Calculated properties

[ωB97M(2) with measured sublimation enthalpies] reaction 4/3 AlH3(N(CH3)3)(g) + 2 MoOCl3(g) → Mo(s) + MoO2Cl2(g) + 4/3 AlCl3(g) + 4/3 N(CH3)3(g) + 2 H2(g) (remark: the same calculation in ωB97M-V missed its lab check): ΔHr at 298 K = -4.32 eV